First-principles data

[r2SCAN+D3(BJ)] (11-20)-oriented hexagonal ScGa₃C₃ surface in P-6m2, 8.6 Å film (remark: doubtful: it includes the strain energy of another functional's geometry): surface energy = 0.0 J/m2
[r2SCAN] (110)-oriented B2 nickel monoaluminide surface, 16.4 Å film (remark: doubtful: it includes the strain energy of another functional's geometry): surface energy = 1.8 J/m2
[PBE] (10-11)-oriented rhombohedral elemental antimony surface in R-3m, 7.2 Å film: surface energy = 0.2 J/m2
[LDA] WCoAl in P3112, (0001) surface, 6.4 Å film: surface energy = 2.1 J/m2